DFT results

crystal	space group	system	functional	formation energy per atom [eV atom⁻¹]
Sn₂Hf₅Se₁₂	R3̄m	-	r2SCAN+rVV10	-1.29
VAg₂LiO₄	Pc	-	r2SCAN+rVV10	-1.69
BaNi2GeP	Pnma	no spin	r2SCAN+rVV10	-0.72
NbHfLuO₆	P1̄	-	r2SCAN+rVV10	-3.54
Sc₂BrCl₂	C2/m	-	r²SCAN	-1.86
K2PtI5	P4/m	-	r2SCAN+rVV10	-0.90
Ag₂RbAsO₄	I4̄2m	-	HSE06	-1.05
TiNa₂Cl₄	Pbam	-	r2SCAN+U+rVV10	-1.99
K2FeAlO4	Pc	-	r2SCAN+U	-2.31
Sb₂H₃P₃O₉	P1̄	-	r2SCAN+rVV10	-1.64
GaNaSeS	Cc	-	r2SCAN+rVV10	-1.06
SnRbIBr₂	Pnma	-	r2SCAN+rVV10	-1.21